DFT results

We ran r2SCAN+rVV10 on the reaction [C6H5O]* + MoCl5 → Cl* + [C6H5O]MoCl4 at a full inhibitor layer of phenol (bound by phenol → C6H5O* + ½ H2; 5.6 per nm²), less one molecule per cell, on clean TiN(100) surface (1.78 nm² cell) (remark: not checked against measurements) and found that its ΔEr for non-interacting reactants going to non-interacting products is -0.58 eV.

When the reaction Mo(CO)6 → Mo(CO)5* + CO on α-cristobalite SiO2(101) surface with 4.9 Si-H groups per nm² (1.63 nm² cell, gas at 10 Pa) is calculated with transition-state theory on r2SCAN+rVV10 (remark: this method missed its lab check on sticking probabilities; a lower path may exist; the saddle may be that of another motion), the log10 of the net rate per site in s⁻¹ at 150 °C, ignoring competing reactions is -14.0, the log10 of the net rate per site in s⁻¹ at 250 °C, ignoring competing reactions is -11.2, the log10 of the net rate per site in s⁻¹ at 350 °C, ignoring competing reactions is -9.3 and the log10 of the net rate per site in s⁻¹ at 450 °C, ignoring competing reactions is -7.8.

We ran rev-vdW-DF2//r2SCAN+rVV10 on the reaction O-H* + Hf(NMe2)4 → O-Hf(NMe2)3* + HNMe2 (Hf(NMe2)4 = tetrakis(dimethylamido)hafnium) at a full inhibitor layer of 1-hexyne (bound by BuCCH + OH* → C6H9* + H2O; 5.0 per nm²) on a-HfO2 slab with 6.7 surface OH per nm² (1.19 nm² cell) (remark: not checked against measurements; from a constrained structure, not a true saddle; one patch of a glass that a learned potential made) and found that its transition-state energy referenced to the reactants at infinite separation is 5.12 eV, its ETS − EIS, with the adsorbed state as initial state (IS) is 5.81 eV and its TS energy on the inhibited surface relative to that on the uninhibited surface, each at its best site is 6.79 eV.

When the reaction [C6H6N]* + MoO2Cl2 → Cl* + [C6H6N]MoO2Cl* at a full inhibitor layer of aniline (bound by aniline → C6H6N* + ½ H2; 4.0 per nm²) on (0001)-oriented Ru with a (2×2) superstructure of hcp-bound O (one O per four surface Ru atoms) (1.76 nm² cell, gas at 10 Pa) is calculated with transition-state theory on r2SCAN+rVV10 (remark: not checked against measurements; from a constrained structure, not a true saddle; with estimated vibrations), the log10 of the attempt frequency for reaction from the adsorbed state in s⁻¹ at 400 °C is 12.5 and the log10 k_fwd (k_fwd in s⁻¹, adsorbed reactant) at 400 °C is 1.9.

When the reaction Ru(tmm)(CO)3 → Ru(tmm)(CO)2* + CO* (Ru(tmm)(CO)3 = tricarbonyl(trimethylenemethane)ruthenium) at a full inhibitor layer of butyl(dimethylamino)dimethylsilane (bound by SiMe2(nBu)(NMe2) → SiC8H20N* + ½ H2; 1.3 per nm²), less one molecule per cell, on clean copper (111) surface (1.48 nm² cell) is calculated with r2SCAN+rVV10, the QTAIM charge of the reacting Cu atom at the transition state is 0.14 e, the QTAIM charge of the reacting Ru atom at the transition state is 0.61 e and the QTAIM charge of the reacting C atom at the transition state is 0.74 e.

When the reaction HfCp(NMe2)3 → C11H22HfN3* + H* (by C-H scission; HfCp(NMe2)3 = (cyclopentadienyl)tris(dimethylamido)hafnium) at a full inhibitor layer of aniline (bound by aniline → C6H6N* + ½ H2; 2.7 per nm²) on clean tungsten (110) surface (1.48 nm² cell) is calculated with rev-vdW-DF2//r2SCAN+rVV10 (remark: not checked against measurements), the transition-state energy referenced to the reactants at infinite separation is 0.48 eV, the ETS − EIS, with the adsorbed state as initial state (IS) is 1.30 eV and the TS energy on the inhibited surface relative to that on the uninhibited surface, each at its best site is 3.14 eV.